First-principles data

At the r²SCAN+rVV10 with HSE06 band edges level, N_{Te} in tetragonal CsNaTe (#129) shows a ZPL energy for hole capture by the -1 charge state of 2.40 eV, an E_rel (h⁺ capture at q = -1) of 0.52 eV, a mean phonon energy of the q → q + 1 hole-capture transition with q = -1 of 19 meV, a classical activation energy for non-radiative capture of a hole by the defect with charge -1 of 1.68 eV, a peak photon energy emitted if hole capture by the -1 charge state is radiative of 1.88 eV and an emission FWHM at 300 K for hole capture in charge state -1 of 0.40 eV.
According to r²SCAN, the (001) surface of Ag3Sn (I4/mmm) (ending in half a plane of AgSn over 2 Ag) has an average surface stress (fxx + fyy)/2 (positive in tension) of 0.5 N/m.
According to r²SCAN, MnP-type rhodium silicide(001) surface (terminated by Si over Rh) has a surface energy γ of 2.26 J/m2.
At the HSE level, hexagonal SnSeS (#186) shows a calculated single-layer band gap of 1.73 eV.
According to r²SCAN, tetragonal ZrNi2Si2(001) surface (#139) (terminated by Zr over Si) has a work function of 2.80 eV.
According to r²SCAN, a neutral Ta vacancy in Ta2Cr2C3 (C2/m) (Ta-rich) has a defect formation enthalpy ΔHf of 4.60 eV.
According to HSE, I_{Se} in orthorhombic PtSnSe (#29) (remark: further charges may be stable) has a (+/0) CTL above the VBM of 0.64 eV and a (+/0) CTL below the CBM of 0.00 eV.
According to r²SCAN, orthorhombic Ag3PSe4 (#31) has a formation energy from the elements of -0.16 eV atom⁻¹.
At the r²SCAN+rVV10 level, monoclinic BiSbBr6 (#5) shows a distance to the convex hull of 12 meV per atom, a cohesive energy of 2.51 eV atom⁻¹, a theoretical density of 4.88 g/cm^3 and a ΔHf (incl. SOC) of -0.675 eV atom⁻¹.
According to r²SCAN with HSE06 band edges, Na vacancy in NaBa3TaO6 (R-3c) (in the growth that favours it most) (remark: further charges may be stable) has a defect formation energy at the valence band maximum (q = +1) of 0.91 eV, a defect formation energy at the valence band maximum (q = 0) of 1.32 eV and a defect formation energy at the valence band maximum (q = -1) of 2.25 eV.
According to r²SCAN+rVV10 with HSE06 band edges, As_{Se} in rhombohedral HgGa4As4Se (#160) (Δμ at the growth limit of lowest defect ΔHf) has a defect formation energy at the valence band maximum (q = +1) of 1.18 eV, a defect formation energy at the valence band maximum (q = 0) of 0.95 eV and a defect formation energy at the valence band maximum (q = -1) of 1.17 eV.
According to r²SCAN, cubic Pd2AuBi(100) surface (#225) (terminated by a half layer of AuBi over 2 Pd) has a work function of 4.43 eV.
At the HSE level, the (010) surface of Zn2InTaN4 (Pmn21) (ending in Zn2N2 over InTaN, from the bulk band edges) shows an E_vac − E_VBM of 6.37 eV.
At the r²SCAN level, neutral Vac_{Hf} in FeB-type hafnium monoboride (#62) (Hf-rich limit) shows a defect formation enthalpy ΔHf of 5.02 eV.
At the r²SCAN level, the (0001) surface of LiNbO2 (P63/mmc) (ending in half a plane of Li over O) (remark: The ionisation energy lies outside the usual range, so it may be wrong) shows an average surface stress (fxx + fyy)/2 (positive in tension) of -1.1 N/m.
According to HSE, O_{P} in monoclinic Au3SnP7 (#11) (crystallographic site 4f, (x, y, z) = (0.28, 0.09, 0.2)) (remark: further charges may be stable) has a (+/−) CTL above the VBM of 0.36 eV and a (+/−) CTL below the CBM of 0.11 eV.
According to r²SCAN, tetragonal Nb3Si2(110) surface (#127) (terminated by Si over Nb) has a work function of 4.52 eV.
At the r²SCAN level, tetragonal RhAu2Zn3(101) surface (#123) (terminated by Zn over Au) shows a work function of 4.57 eV.
At the r²SCAN level, orthorhombic Ba4Zn3Al(001) surface (#25) (terminated by Ba over Al and, on the other side, terminated by Ba over Zn) shows an average surface energy of 0.36 J/m2 and a tensile surface stress averaged over both faces and all in-plane directions of 0.7 N/m.
According to r²SCAN, rhombohedral Rh3PdIn4(10-11) surface (#166) (terminated by a half layer of Pd over In) has a surface energy γ of 1.34 J/m2.
According to r²SCAN with HSE06 band edges, Mo_{N} in hexagonal MgMoN2 (#194) has a zero-phonon line (ZPL) for electron capture at q = 0 of 0.63 eV, a relaxation energy E_rel (electron capture, initial charge 0) of 0.14 eV, a mean phonon energy ħω for electron capture at q = 0 of 63 meV, a lower bound on the HR factor for electron capture at charge 0 of 2.2, a classical nonradiative multiphonon (NMP) barrier for electron capture in charge state 0 of 0.45 eV and a PL peak position for radiative electron capture by the 0 charge state of 0.50 eV.
According to r²SCAN, cryolite-type sodium hexafluorogallate(10-1) surface (terminated by F over F, F and Na, from the bulk band edges) has an E_vac − E_VBM of 9.29 eV.
At the r²SCAN level, Sn_{Hf}–Sc_{Hf} in baddeleyite-type hafnia shows a metastable (−/2−) CTL above the VBM of 4.16 eV and a metastable (2−/3−) CTL above the VBM of 3.75 eV.
At the r²SCAN with HSE06 band edges level, S vacancy in Al2CS (P-4m2) (in the growth that favours it most) (remark: further charges may be stable) shows a defect formation energy at the valence band maximum (q = +2) of -0.14 eV and a defect formation energy at the valence band maximum (q = +1) of 0.71 eV.
At the r²SCAN level, the (0001) face of rhombohedral SiB6 (silicon hexaboride) (#166) (terminated by Si over 3 B and, on the other side, terminated by 3 B over 3 B) shows an average surface energy of 2.13 J/m2 and a tensile surface stress averaged over both faces and all in-plane directions of -1.7 N/m.
According to r²SCAN, the (10-10) surface of YAu2Ga (P63/mmc) (ending in half a plane of Ga over YAu2) has an average surface stress (fxx + fyy)/2 (positive in tension) of 0.8 N/m.
According to r²SCAN, the (10-10) surface of CaZnOS (P63mc) (ending in half a plane of Zn2O2 over CaS) has a calculated energy gap at the surface of 3.39 eV.
At the r²SCAN level, monoclinic Ba3Ga10GeO20(100) surface (#12) (terminated by 2 O over Ba) shows a surface energy γ of 1.24 J/m2.
According to r²SCAN+rVV10, a self-trapped hole in trigonal AgGaP2Se6 (#163) has a stabilisation energy of the self-trapped state of 0.06 eV, a level position above the VBM of 0.27 eV and a lattice distortion energy of 0.21 eV.
According to r²SCAN, hexagonal Sm2Mn12P7(11-20) surface (#174) (terminated by P over Mn and, on the other side, terminated by Mn over P and 2 Mn) has an average surface energy of 1.52 J/m2 and a tensile surface stress averaged over both faces and all in-plane directions of 0.1 N/m.
According to r²SCAN+rVV10 with HSE06 band edges, Sn_{Bi} in rhombohedral TlBiTe2 (thallium bismuth telluride) (#166) (Δμ at the growth limit of lowest defect ΔHf) has a defect formation energy at the valence band maximum (q = 0) of 0.33 eV and a defect formation energy at the valence band maximum (q = -1) of 0.33 eV.
According to r²SCAN, In on Ge's site next to Sn on Ge's site in diamond-cubic Ge (Fd-3m) has a binding energy of the complex for (In_{Ge}–Sn_{Ge})′ formed from In_{Ge}′ + Sn_{Ge}^{×} (positive means attraction) of -0.17 eV.